HfO2 (hafnium oxide) (Pca2_1) (polar orthorhombic structure, axes b < c < a, in shear on (001) along [010], other stresses relaxed) was studied in RPBE, where its Cauchy shear stress at 10.5% shear strain equals 7.27 GPa.

PtAl2 (Fm-3m) (fluorite-type structure, in shear on (111) along [-1-12], other stresses relaxed) was studied in r2SCAN (remark: past the first instability in r2SCAN), where its Cauchy shear stress at 10.5% shear strain equals 2.65 GPa, its Cauchy shear stress at 11.8% shear strain equals 2.75 GPa, its Cauchy shear stress at 12.9% shear strain equals 2.71 GPa, its Cauchy shear stress at 14% shear strain equals 2.58 GPa and its Cauchy shear stress at 17.5% shear strain equals 1.54 GPa.